ScHf2NbC4 (P2/m) / HSE / density of states within about 0.2 eV of the Fermi level: 0.105 states/eV per atom
rhombohedral Bi (R-3m), +2% (10-10) biaxial strain / rev-vdW-DF2 / density of states within about 0.2 eV of the Fermi level: 0.131 states/eV per atom
Cr₂Co₃Ir₃ (Fmmm) / GGA-PBEsol (remark: doubtful) / density of states within about 0.2 eV of the Fermi level: 0.984 states/eV per atom / spin polarisation near the Fermi level: 25.39 % / largest spin moment on one atom: 1.463 μB
TiPt2S2Se4 (P3m1), at 1 GPa / r2SCAN+D3(BJ) / density of states within about 0.2 eV of the Fermi level: 0.231 states/eV per atom
Ga₃BN₂P₂ (P3m1), P = 3 GPa / r²SCAN / density of states within about 0.2 eV of the Fermi level: 0.071 states/eV per atom
Fe₂AgIn₃ (P4/mmm) / LDA (VWN) / density of states within about 0.2 eV of the Fermi level: 1.020 states/eV per atom / spin polarisation near the Fermi level: -64.26 % / largest spin moment on one atom: 1.984 μB
TiV₂TaC₄ (P2/m) / BEEF-vdW / density of states within about 0.2 eV of the Fermi level: 0.467 states/eV per atom
cubic perovskite BaNbO3 (Pm-3m) / WC / density of states within about 0.2 eV of the Fermi level: 0.251 states/eV per atom / shear modulus (Hill average): 103.0 GPa / Young's modulus (Hill average): 261.5 GPa / elastic constant C11: 365.8 GPa / elastic constant C12: 99.92 GPa / elastic constant C44: 86.85 GPa